DFT results

SiO2(101) (α-cristobalite, 4.9 single SiOH/nm²), (dimethylamino)trimethylsilane adsorbed, surface cell area 1.63 nm²; transition-state theory on rev-vdW-DF2//r2SCAN+rVV10 (remark: not checked against measurements); Arrhenius activation energy of molecular desorption (250 °C) 0.88 eV; log10 of the rate constant of molecular desorption in s⁻¹ (150 °C) 7.6; log10 of the rate constant of molecular desorption in s⁻¹ (250 °C) 9.6; log10 of the rate constant of molecular desorption in s⁻¹ (350 °C) 10.9; log10 of the rate constant of molecular desorption in s⁻¹ (450 °C) 11.9